Calculated properties

monoclinic Sr3Pt2Ga4 (C2/m)
functional: r²SCAN
average Sr Bader charge: 1.40 e
average Pt Bader charge: -1.49 e
average Ga Bader charge: -0.31 e

hexagonal Ba3Ga2Al3 (P63/mmc)
functional: r²SCAN
average Ba Bader charge: 1.08 e
average Ga Bader charge: -1.56 e
average Al Bader charge: -0.04 e